## Si adatom on Rh-terminated Pnma Rh2Si(100), ideal cut, lowest-energy termination
r2SCAN meta-GGA results
remark: not checked against measurements
attempt frequency ν_0 (Vineyard) along [010]: 41 THz
ν_imag at the saddle point (magnitude), along [010]: 2.5 THz

## PH2(tBu) adsorbed on α-cristobalite SiO2(101) with 4.9 single silanols per nm², coverage 0.61 per nm², intact
RPBE-D3//r2SCAN+rVV10 results
remark: the same calculation in r2SCAN+rVV10 missed its lab check
adsorption energy E_ads (negative = exothermic): -0.54 eV

## amorphous Al2O3 with 7.2 OH per 100 Å² of surface, bis(tert-butylimido)bis(dimethylamido)molybdenum adsorbed, 2.22 nm² cell, gas at 10 Pa
transition-state theory on r2SCAN+rVV10 results
remark: not checked against measurements; includes a surface proton's move; one patch of a glass that a learned potential made; the slab has a lower form
base-10 logarithm of the equilibrium fractional coverage of the intact adsorbate at 250 °C, without reactions: -4.2

## isolated F⁰–Y⁰ atom pair, lowest electronic state found, classical scattering by the repulsive part of the potential, by centre-of-mass energy
scalar-relativistic MP2 results
remark: not checked against measurements
diffusion cross section at 100 eV: 2.74 Å²
diffusion cross section at 300 eV: 1.67 Å²
diffusion cross section at 1000 eV: 0.835 Å²
diffusion cross section at 3000 eV: 0.375 Å²

## InGaZnO4 in P2/m, vacancy of Ga next to interstitial H, Ga and Zn ordered in rows, charge -1, spin 1/2, about C1 symmetry, nucleus: Zn with 4 O at 1.91 to 2.00 Å, 2.3 Å from the atom with the most spin
r2SCAN on HSE06 geometries results
remark: this charge is never the stable one; the isotropic part lacks core polarization
isotropic hyperfine coupling constant of ⁶⁷Zn: -34.2 MHz
axial component (A∥ − A_iso)/2 of the ⁶⁷Zn hyperfine tensor: 5.97 MHz

## interstitial H near the interface of amorphous Al2O3 on β-Ga2O3(-201), 1.2 Å into the amorphous Al2O3 from interface 2, bonded to 1 O at charge +1, bonded to 1 Ga at charge -1
HSE06 hybrid DFT results
remark: one site in one model
total spin magnetic moment (q = -1): 0.00 μ_B
closest-neighbor bond length of the H atom, to Ga, charge state -1: 1.575 Å
Q(H) from IAO analysis, charge state -1: -0.18 e

## Mo-site-doped 2H-MoSe2 (P63/mmc) with an atomic ratio Nb/(Mo + Nb) of 4.17% (6.7×10²⁰ cm⁻³), bulk layered crystal, periodic array of neutral dopants, at the undoped r2SCAN+rVV10 lattice, no spin-orbit coupling
HSE06 on r2SCAN+rVV10 geometries results
remark: not checked against measurements
energy of the conduction valley at 0.25 of the way from K to H relative to the band edge (undoped host): 0.170 eV
change on doping in the energy of the conduction valley at 0.25 of the way from K to H relative to the band edge: 0.011 eV
depth of the valence valley at K below the valence band edge (undoped host): 0.272 eV
change on doping in the depth of the valence valley at K below the valence band edge: -0.025 eV

## gas-phase ion-pair formation e⁻ + RhCp(C4H6) → RhCp⁻ + 1,3-C4H6⁺ + e⁻, ligand: butadiene
PBE0-D3(BJ)//ωB97X-D3(BJ) results
remark: not checked against measurements
thermochemical onset at 0 K: 11.34 eV

## Si(111):H (one H atop each top-layer Si atom) at an added H coverage of 3.5 per nm², 1.15 nm² cell
HSE06//r2SCAN+rVV10 results
remark: a rebuilt layer, which a real surface needn't reach; r2SCAN+rVV10 missed its lab check on level shifts
valence band maximum of the slab relative to vacuum: -5.31 eV
LUMO level of the slab relative to vacuum: -3.53 eV

## Sr5Ti4O13 member of the Ruddlesden-Popper homologous series, (001) film at +2% biaxial strain, space group Cmc21, the ideal Ruddlesden-Popper cell's axes a ≤ b, single domain at 0 K and fixed strain
DFT (PBEsol) results
remark: the same calculation in r2SCAN+rVV10 missed its lab check; the cell is polar, so this may be a frozen ferroelectric's response
orientationally averaged static dielectric constant: 62.7
static out-of-plane permittivity: 36.3
a-axis static dielectric constant: 75.9
static dielectric constant along b: 75.9
c-axis static κ: 36.3

## a-Ga2O3, Ga atom (bonded to 4 O; to 5 O without the defect; 3.38 Å from the defect) at an O vacancy (charge 0; the missing O was bonded to 4 Ga; nearest metals Ga at 1.4 Å, Ga at 2.0 Å, Ga at 2.1 Å, Ga at 2.2 Å and Ga at 3.4 Å)
HSE06 on r2SCAN geometries results
remark: such values missed their lab check; a learned potential made the glass
NQCC C_Q for Ga-71: -21.0 MHz

## Rh(PF3)_ads on rhodium (111)
rev-vdW-DF2 results
remark: this method missed its lab check; some starts fell apart, so it may be short-lived
formation energy taking Rh(s), HF(g), PH3(g) and H2(g) as the reference states: -1.58 eV

## isolated O⁰–Bi⁰ atom pair, lowest electronic state found, classical scattering by the repulsive part of the potential, by centre-of-mass energy
scalar-relativistic MP2 results
remark: not checked against measurements
diffusion cross section at 100 eV: 3.42 Å²
diffusion cross section at 300 eV: 2.07 Å²
diffusion cross section at 1000 eV: 1.05 Å²
diffusion cross section at 3000 eV: 0.503 Å²

## the reaction CH2C(O)CHC(C)O* → CH2C(CH)O* + CCO* on Ru(10-11)
harmonic transition-state theory on optB88-vdW//rev-vdW-DF2 results
remark: the same calculation in rev-vdW-DF2 missed its lab check on barriers
log10 of the forward rate coefficient in s⁻¹ at 200 °C: 3.5
log10 of the forward rate coefficient in s⁻¹ at 300 °C: 5.4
log10 of the forward rate coefficient in s⁻¹ at 400 °C: 6.8
log10(k_rev/s⁻¹) at 300 °C, per site at unit coverages: 3.0

## [VOF(H2O)4]⁺ + F⁻ ⇌ [VOF2(H2O)3] + H2O in water
LC-ωPBE-D3(BJ)/SMD//B3LYP-D4 with no outer waters results
remark: the same calculation in ωB97M-V/SMD missed its lab check; the method's mean absolute error on like measurements is 8.8 log units
lg K for complex formation at 25 °C: 17.9

## rock salt AlN with Er on 16.7% of the cation sites, stress-free, one quasi-random Al40Er8N48 cell
HSE06 on r2SCAN+rVV10 geometries results
remark: the same calculation in r2SCAN+rVV10 missed its lab check
total energy relative to the wurtzite structure: 362.9 meV per formula unit